First-principles data

transition-state theory on optB88-vdW//r2SCAN+rVV10 predicts that the reaction OH* + PhCOOH → C7H5O2* + H2O (PhCOOH = benzoic acid) on OH-terminated amorphous Al2O3 (7.2 OH nm⁻²) (1.11 nm² cell, gas at 10 Pa) (remark: r2SCAN+rVV10 missed its lab check on sticking probabilities; a lower path may exist; an unconfirmed saddle; includes a surface proton's move; one patch of a glass that a learned potential made; other bonds change too; the slab has a lower form; with estimated vibrations) has a log10 of the net rate per site in s⁻¹, ignoring competing reactions (150 °C) of 4.4, a log10 of the net rate per site in s⁻¹, ignoring competing reactions (250 °C) of 4.3, a log10 of the net rate per site in s⁻¹, ignoring competing reactions (350 °C) of 4.3 and a log10 of the net rate per site in s⁻¹, ignoring competing reactions (450 °C) of 4.2. PBEsol on r2SCAN geometries gives an extra Ge atom in FSG dielectric (SiOF) (7% F) (charge +2, Fermi level at mid-gap, mean over cells' lowest sites) (remark: not checked against measurements; the glass is a bond-switching model) a solution energy (against bulk Ge) of 3.94 eV and a solution energy (against a free Ge atom) of -0.21 eV. ωB97M-V/SMD//B3LYP-D4 gives aqueous-phase H3PO4 attack cleaving the Hf–N linkage of the Hf(OH)3-NHHf(OH)3 cluster representing an oxidized hafnium nitride surface (3 further explicit waters, etchant at 1 mol/L, a path on which the metal first binds the new group) (remark: this method missed its lab check; the change with temperature is unreliable; rough, as its top isn't a saddle; the metal has fewer neighbors than in many solids, so may react far more easily than its film; the metal may hold too few waters; ωB97M-V's barriers on metals are below measured ones; forms with a further bridge, which can be much lower, were left out) a Gibbs energy barrier at 80 °C (largest rise from the reactants or any minimum reached first) of 67.7 kJ/mol, a log10 of the Eyring rate per bond in s⁻¹ (80 °C, 1 mol/L of etchant) of 2.9, a Gibbs energy barrier at 160 °C (largest rise from the reactants or any minimum reached first) of 67.9 kJ/mol and a log10 of the Eyring rate per bond in s⁻¹ (160 °C, 1 mol/L of etchant) of 4.8. r2SCAN meta-GGA predicts that a free-standing (111) slab, 0.74 nm thick, of NiAl in Pm-3m (9 atomic layers, both faces Al-terminated, with 7.1 F atoms/nm² adsorbed in an ordered layer on the top face, 300 K, current along [1-21]) (remark: not checked against measurements) has a ballistic conductance per width (Fermi level shifted by -0.2 eV) of 7.67 G₀/nm, a ballistic conductance per width (Fermi level shifted by -0.1 eV) of 8.11 G₀/nm, a ballistic conductance per width (Fermi level shifted by +0.1 eV) of 9.92 G₀/nm and a ballistic conductance per width (Fermi level shifted by +0.2 eV) of 10.5 G₀/nm. PBE0-D3(BJ)//ωB97X-D3(BJ) gives the gas-phase ion-pair formation e⁻ + SnCl2(py) → SnCl(py)⁺ + Cl⁻ + e⁻ (py: pyridine) (remark: not checked against measurements) a thermochemical threshold energy at 0 K of 6.28 eV. PBEsol + Boltzmann transport gives Pnma Rh2Si(010) roughened by a half-monolayer strip of its own atoms between two straight steps (steps about 14.7 Å apart, 161 Å² surface cell) (remark: the same calculation in r2SCAN missed its lab check on pure metals) a diffuseness 1 - p of electron scattering (share of drift momentum lost, 0 if specular) of 0.741, an added resistivity times thickness per surface of a thick film (averaged over current directions) of 16.84 μΩ cm nm, an added resistivity times thickness per surface of a thick film (current along [100], parallel to the steps) of 21.85 μΩ cm nm and an added resistivity times thickness per surface of a thick film (current along [001], across the steps) of 11.76 μΩ cm nm. transition-state theory on rev-vdW-DF2//r2SCAN+rVV10 gives the reaction Si-H* + SnCl4 → Si-SnCl3* + HCl on Si(110), with one H on each top Si atom (1.25 nm² cell, gas at 10 Pa) (remark: this method missed its lab check on sticking probabilities; with estimated vibrations) a log10 of the rate constant of the reaction from the adsorbed state in s⁻¹ (250 °C) of -3.7. r2SCAN meta-GGA gives an O atom (bonded to 2 In, 1 Ga and 1 Zn; 3.21 Å from the defect) at interstitial H (charge -1; as H on metal; nearest metals In at 1.9 Å, In at 2.0 Å, Zn at 3.1 Å, Zn at 3.3 Å and Zn at 3.5 Å) in amorphous In-Ga-Zn-O (In:Ga:Zn = 2:1:2) (remark: not checked against measurements; a learned potential made the glass; usually not the lowest form at this charge; includes a lasting rearrangement of the glass; without the cell's charged background, about 0.2 eV higher per unit of positive charge; with the core hole its sign may differ) an initial-state O 1s binding-energy shift (relative to its element's mean in the defect-free film) of 0.09 eV and an initial-state O 1s binding-energy shift (relative to the same atom without the defect) of -0.16 eV. RPBE//rev-vdW-DF2 gives cyclo[C(CC)CHCHCHCH] adsorbed on Mo(110) (remark: the same calculation in rev-vdW-DF2 missed its lab check) a formation energy (against CH4(g) and H2(g)) of 8.17 eV. ωB97M-V/SMD//B3LYP-D4 with no outer waters and a literature proton hydration energy predicts that the aqueous-phase deprotonation reaction [Al(C5H7O2)(H2O)4]²⁺ → [Al(C5H7O2)(OH)(H2O)3]⁺ + H⁺ (ligand, in any protonation state: acetylacetonate) (remark: this method missed its lab check; the method's mean absolute error on like measurements is 4.1 log units) has a pKa at 25 °C of -0.1 and a standard Gibbs energy of reaction at 25 °C of -0.6 kJ/mol. HSE06 (relaxed in HSE06) gives a peroxide defect formed by hole self-trapping (charge state +2) in a-Ga2O3 (on atoms within a few Å of an O site at the top of the valence band, originally bonded to Ga at 1.84 Å, Ga at 1.92 Å, Ga at 2.11 Å, Fermi level at the conduction band minimum, against the perfect film) (remark: a learned potential made the glass; not checked against measurements, and a related check on crystals missed; one site in one model) a formation energy (charge +2) of 4.74 eV. DFT (PBEsol) predicts that wz-ZnO with a cation-site Mg concentration of 16.7% ((0001) film at +3% biaxial strain, one quasi-random Zn40Mg8O48 cell, lowest unconstrained path found for polarization reversal in 48 formula units) (remark: not checked against measurements) has a switching barrier of 44.8 meV per formula unit. r2SCAN meta-GGA gives an O atom (bonded to 2 Ga and 1 Zn; 3.81 Å from the defect) at interstitial H (charge +1; as a hydroxyl; nearest metals Ga at 2.2 Å, Ga at 2.3 Å, Ga at 2.6 Å, Ga at 2.8 Å and Ga at 3.4 Å) in amorphous Ga-Zn oxide (Ga:Zn = 2:1) (remark: such values missed their lab check; a learned potential made the glass) a quadrupole coupling C_Q of ¹⁷O of 4.87 MHz and a field-gradient asymmetry η of 0.44. DFT (PBEsol) predicts that cleavage fracture along a (0001) sheet of H_i defects in Co in P63/mmc (38.25 H per nm² or 2 per primitive cell of the plane, neutral cell, cut between atomic planes 1.98 Å apart) (remark: not checked against measurements) has a relaxed work of separation (both faces together) of 1.432 J/m². r2SCAN meta-GGA gives an O atom (bonded to 1 In, 1 Ga and 2 Zn; 2.71 Å from the defect) at an O vacancy holding one H (charge +1; as H on metal; the missing O was bonded to 3 In; nearest metals In at 2.1 Å, In at 2.2 Å, In at 2.6 Å, Zn at 3.3 Å and Zn at 3.5 Å) in amorphous In-Ga-Zn-O (In:Ga:Zn = 3:1:2) (remark: such values missed their lab check; a learned potential made the glass; the sign means little, as η is near 1) a quadrupole coupling C_Q of ¹⁷O of -3.77 MHz and a field-gradient asymmetry η of 0.95. RPBE on rescaled PBEsol geometries gives the ledge along [011] on the (100)-oriented surface of Rh in Fm-3m (unreconstructed, one layer high, from the vicinal (5 -1 1) surface with terraces 6.7 Å wide) (remark: such dipoles came out smaller than the few measured ones) a step dipole moment per period (positive if it lowers the work function) of 0.089 D. ωB97X-D3(BJ) predicts that gaseous AlH2(NH2)⁻ (doublet, anion of: amidodihydridoaluminium) (remark: the ion is at best metastable) has a Hirshfeld charge on the Al atom of -0.17 e, a Hirshfeld charge on each lone H on the central Al of -0.24 e, a Hirshfeld charge on the amido ligand of -0.35 e, a Hirshfeld spin population on the Al atom of 0.82, a Hirshfeld spin population on each lone H on the central Al of 0.05 and a Hirshfeld spin population on the amido ligand of 0.09. LAK gives K3Au5Pb in Imma (r2SCAN structure, axes a < c < b) a ballistic conductance per area (across the (001) plane) of 0.135 ×10¹⁵ S/m², a ballistic conductance per area (across the (100) plane) of 0.243 ×10¹⁵ S/m², a ballistic conductance per area (across the (010) plane) of 0.105 ×10¹⁵ S/m², a ballistic conductance per area (across the (110) plane) of 0.239 ×10¹⁵ S/m², a ballistic conductance per area (across the (101) plane) of 0.219 ×10¹⁵ S/m² and a ballistic conductance per area (across the (011) plane) of 0.131 ×10¹⁵ S/m². rev-vdW-DF2 predicts that the reaction Al(N(CH3)2)3Cl* → Al(N(CH3)2)2Cl* + N(CH3)2* on Al-terminated θ-CuAl2(001) (remark: this method missed its lab check) has an activation barrier from the adsorbed reactant of 0.55 eV. r2SCAN-D4//ωB97X-D3(BJ) gives the gas-phase dissociative ionization e⁻ + GaCl2(NEtMe) → GaCl2⁺ + NEtMe + 2 e⁻ (remark: not checked against measurements) a thermochemical threshold energy at 0 K of 11.15 eV. r2SCAN meta-GGA predicts that interstitial carbon atom at an I₂-type stacking fault on (0001) in Zr in P63/mmc (remark: not checked against measurements) has a segregation energy (on the lowest site in the fault, negative if bound) of -0.068 eV. r2SCAN meta-GGA gives a vacancy of Si in beta-Si3N4 in P63/m (net spin 1 μB at charge -1 and 0 μB at charge -2) (remark: such values missed their lab check) an effective phonon energy (charge -1, along the -1/-2 configuration coordinate) of 48 meV, a relaxation energy (charge -2, from the geometry of charge -1) of 0.87 eV, a Huang Rhys factor (charge -2, from the geometry of charge -1) of 14, an effective phonon energy (charge -2, along the -1/-2 configuration coordinate) of 55 meV and an emission width at 0 K (electron capture at charge -1) of 0.62 eV. DFT (PBEsol) predicts that the I/Ir(111) adsorption system (θ_I = 1/4 ML) (remark: the added element's arrangement is assumed) has a work function of 4.06 eV. scalar-relativistic Hartree-Fock predicts that an isolated pair of neutral Pd and Pt atoms (lowest electronic state found, classical scattering by the repulsive part of the potential, by centre-of-mass energy) (remark: not checked against measurements) has a momentum-transfer cross section (at 100 eV) of 5.29 Å², a momentum-transfer cross section (at 300 eV) of 3.46 Å², a momentum-transfer cross section (at 1000 eV) of 2.05 Å² and a momentum-transfer cross section (at 3000 eV) of 1.17 Å². DFT (PBEsol) gives a cluster of 4 In atoms on the clean Ti termination of TiN(111) (lowest form found, unreacted with the surface) (remark: the same calculation in r2SCAN+rVV10 missed its lab check; includes a change of the slab's own moment; a larger cell may hold a lower, longer shape; the slab's magnetism may be an artefact) a binding energy per atom against isolated adatoms (positive if bound) of 0.31 eV, an energy to detach one atom as an isolated adatom of 0.43 eV, a binding energy per atom against free atoms (positive if bound) of 3.58 eV and an energy to split into adsorbed clusters of 2 and 2 atoms of 0.64 eV. r2SCAN meta-GGA gives an O atom (bonded to 4 In; 3.35 Å from the defect) at interstitial H (charge -1; as H on metal; nearest metals Zn at 1.8 Å, In at 1.8 Å, In at 2.6 Å, In at 3.2 Å and Ga at 3.3 Å) in am-InGaZnO4 (remark: such values missed their lab check; a learned potential made the glass; usually not the lowest form at this charge; includes a lasting rearrangement of the glass; the sign means little, as η is near 1) a quadrupole coupling C_Q of ¹⁷O of 1.56 MHz and a field-gradient asymmetry η of 0.94. r2SCAN on r2SCAN+rVV10 geometries gives an O atom (bonded to C, and to 2 Ru of the surface) of intact adsorbed butanal on bare Ru(0001) slab (coverage 0.99 per nm²) a Bader charge of O (ground state) of -1.05 e, a Bader charge of O (with the core hole, counting its charge) of -0.72 e and an adsorbate's gain of Bader electrons with the core hole (which overstates the charge transfer) of 0.76. r2SCAN meta-GGA gives the complex formed by O-site C and Hf-site Sr in HfZrO4 in Pc (polar orthorhombic phase, Hf and Zr in alternate (001) planes, charge +4, at a 3-fold site of O, C1 symmetry, local vibrational mode: the 4th highest of 5) (remark: its lab check passed, but had no case like this; the structure changed as it relaxed) a harmonic wavenumber of 857 cm-1 and a harmonic wavenumber (¹³C in place of ¹²C at the defect's C) of 835 cm-1. RPBE on r2SCAN geometries predicts that an extra Ir atom in amorphous TiB2 (relaxed from the largest voids, mean over sites) (remark: not checked against measurements; a learned potential made the glass; the glass settled further at some sites) has a solution energy (against bulk Ir) of -1.01 eV. DFT (PBEsol) predicts that polar orthorhombic (Pca21) HfO2 with Mn on 9.38% of the cation sites and compensating vacancies on 4.69% of the O sites (stress-free, one quasi-random Hf29Mn3O61 cell, uniform polarization reversal with the polar and spacer layers swapping roles) (remark: the same calculation in r2SCAN+rVV10 missed its lab check; the polar phase is strongly distorted; real films switch at far lower fields) has an intrinsic coercive field from the path's steepest slope (forward) of 8.5 MV/cm and an intrinsic coercive field from the path's steepest slope (backward) of 3.5 MV/cm. harmonic transition-state theory on RPBE//rev-vdW-DF2 predicts that the reaction CH3CHNCH3* → CH3CNCH3* + H* on Ru/Si-terminated CsCl-type RuSi(110) has a log10 of the forward rate constant in s⁻¹ (200 °C) of 6.5, a log10 of the forward rate constant in s⁻¹ (300 °C) of 7.6, a log10 of the forward rate constant in s⁻¹ (400 °C) of 8.3, a log10 of the backward rate constant in s⁻¹ (300 °C, per site at unit coverages) of 7.5 and a log10 of the reaction probability per collision from the gas (300 °C) of -8.1. optB88-vdW//rev-vdW-DF2 predicts that atomic I adsorbed on Ni-terminated δ-Ni2Si(100) (axes b < a < c) (remark: the same calculation in rev-vdW-DF2 missed its lab check) has an adsorption energy (negative if bound) of -3.06 eV and a formation energy (against HI(g) and H2(g)) of -1.98 eV.